At the r2SCAN level, tetragonal SiS2 (I-42d, No. 122) shows a mean clamped-ion dielectric constant of 4.848, a n_avg (long-wavelength limit, mean over directions) of 2.202 and a birefringence Δn (n_e − n_o) of 0.024. According to r2SCAN, Ag2VPO6 (C2/m, No. 12) has a mean clamped-ion dielectric constant of 4.594 and a n_avg (long-wavelength limit, mean over directions) of 2.143. At the EV93 level, Al4NAs2Sb (I-42m, No. 121) (under 0.5 GPa pressure) shows a mean clamped-ion dielectric constant of 10.28 and a n_avg (long-wavelength limit, mean over directions) of 3.205. According to PBEsol, Al2PSb (Pmc21) (+2.4% uniaxial strain along [001], other dimensions held) (remark: doubtful) has a mean clamped-ion dielectric constant of 10.55 and a n_avg (long-wavelength limit, mean over directions) of 3.248. At the r2SCAN level, Rb2K3NaO2Te (Pmm2, No. 25) (remark: doubtful) shows a mean clamped-ion dielectric constant of 3.320 and a n_avg (long-wavelength limit, mean over directions) of 1.822. At the PBEsol level, LiSrAs (P-6m2, No. 187) (remark: doubtful) shows a mean clamped-ion dielectric constant of 9.736, an average κ_L at 300 K of 4.404 W/(m·K), a κ_ph(300 K) perpendicular to the c axis of 4.212 W/(m·K), a c-axis lattice thermal conductivity at 300 K of 4.789 W/(m·K), an orientation-averaged phonon thermal conductivity at 300 K for isotopically pure material of 4.441 W/(m·K) and a n_avg (long-wavelength limit, mean over directions) of 3.120. At the r2SCAN level, Sc2O2S (Immm, No. 71) shows a mean clamped-ion dielectric constant of 4.941 and a n_avg (long-wavelength limit, mean over directions) of 2.223. At the PBEsol level, HgTl2ClF (I-4m2, No. 119) shows a mean clamped-ion dielectric constant of 5.205 and a n_avg (long-wavelength limit, mean over directions) of 2.281. At the LDA level, Mg4SnGeO8 (P3m1) shows a mean clamped-ion dielectric constant of 3.365, a n_avg (long-wavelength limit, mean over directions) of 1.834 and a birefringence Δn (n_e − n_o) of 0.082. At the LDA level, Cs2PbCl3I (I4mm, No. 107) (remark: doubtful) shows a mean clamped-ion dielectric constant of 3.498 and a n_avg (long-wavelength limit, mean over directions) of 1.870. According to r2SCAN, NaBC (P63/mmc, No. 194) (biaxially strained by -3% in the (0001) plane) (remark: doubtful) has a mean clamped-ion dielectric constant of 7.607 and a n_avg (long-wavelength limit, mean over directions) of 2.758. According to r2SCAN, RbCsMgCl4 (I4mm, No. 107) has a mean clamped-ion dielectric constant of 2.532, a n_avg (long-wavelength limit, mean over directions) of 1.591 and a birefringence Δn (n_e − n_o) of -0.015. According to r2SCAN+D4, Fr6S2IBr (P-6m2, No. 187) has a mean clamped-ion dielectric constant of 3.139 and a n_avg (long-wavelength limit, mean over directions) of 1.772. At the PBEsol level, SrNbNO2 (P4mm) (remark: doubtful) shows a mean clamped-ion dielectric constant of 5.748, a n_avg (long-wavelength limit, mean over directions) of 2.397 and a birefringence Δn (n_e − n_o) of 0.102. According to PBEsol, Na3In3Se4S2 (C2/m) has a mean clamped-ion dielectric constant of 7.125 and a n_avg (long-wavelength limit, mean over directions) of 2.669. Experimentally, Ge2N2O (phase not stated) has a refractive index of 1.8 (film, GeO2 layer nitrided by long ammonia anneal). At the PBEsol level, Ge2N2O (Cc, No. 9) shows a mean clamped-ion dielectric constant of 4.326 and a n_avg (long-wavelength limit, mean over directions) of 2.080. According to PBEsol, BePbCd2S4 (I-42m, No. 121) has a mean clamped-ion dielectric constant of 7.238 and a n_avg (long-wavelength limit, mean over directions) of 2.690. According to LDA, InGeO3 (P-31m, No. 162) has a mean clamped-ion dielectric constant of 4.223 and a n_avg (long-wavelength limit, mean over directions) of 2.055. At the AM05 level, SrCaW2O8 (I-4, No. 82) shows a mean clamped-ion dielectric constant of 3.673, a n_avg (long-wavelength limit, mean over directions) of 1.917 and a birefringence Δn (n_e − n_o) of 0.013. At the r2SCAN+D3(BJ) level, CaMg2Al2Se6 (P1, No. 1) shows a mean clamped-ion dielectric constant of 4.522 and a n_avg (long-wavelength limit, mean over directions) of 2.126. At the PBEsol level, Ag2Al2SSe3 (C2, No. 5) (uniaxially strained by +1.2% along [100]) (remark: doubtful) shows a mean clamped-ion dielectric constant of 7.074 and a n_avg (long-wavelength limit, mean over directions) of 2.660. At the r2SCAN+D3(BJ) level, Mg4ClF7 (Pm) shows a mean clamped-ion dielectric constant of 1.982 and a n_avg (long-wavelength limit, mean over directions) of 1.408. At the PBEsol level, FrAuS (Cmcm) (remark: doubtful) shows a mean clamped-ion dielectric constant of 4.996 and a n_avg (long-wavelength limit, mean over directions) of 2.235. Experimentally, unstrained In2O3 (Ia-3) has an electronic permittivity of 4.5 and a refractive index of 1.958. According to PBEsol, bixbyite In2O3 (Ia-3, No. 206) (+2.4% (001) biaxial strain, out-of-plane dimension fixed) (remark: doubtful) has a mean clamped-ion dielectric constant of 5.197 and a n_avg (long-wavelength limit, mean over directions) of 2.280.